DFT results

DFT-PBEsol gives beta-gallium oxide (space group C2/m, monoclinic) (-1% (100) biaxial strain) a theoretical direct band gap of 2.269 eV. When unstrained Ga2O3 (β, C2/m) is measured, the smallest direct gap is 4.9 eV (ARPES).
AM05 gives tetragonal PbZnTe2 (space group I4/mcm, tetragonal) (at 2 GPa) (remark: doubtful: so small a gap may close between the k-points) a theoretical energy band gap of 0.08 eV.
DFT-PBE gives Zr3N4 (space group Fd-3m) a theoretical energy band gap of 0.58 eV. In the lab, Zr3N4 (cubic Th3P4 type, I-43d) shows a band gap of 1.6 eV (direct; spectroscopy combined with theory, soft X-ray spectroscopy).
DFT-PBE gives SnGe6SeTe6 (space group Cm) (+3% uniaxial strain along [100]) an average electron effective mass of 0.25 mₑ.